Simulation summary

NbP2 (C2/m), -3% biaxial strain in the (010) plane, other dimensions held by DFT (PBEsol) => energy relative to the unstrained cell 43.77 meV/atom, mean in-plane stress, positive in tension -15.76 GPa
W4Se5S3 (Cm), -1.5% uniaxial strain along [010] by rev-vdW-DF2 => energy relative to the unstrained cell 2.943 meV/atom, uniaxial stress, positive in tension -3.170 GPa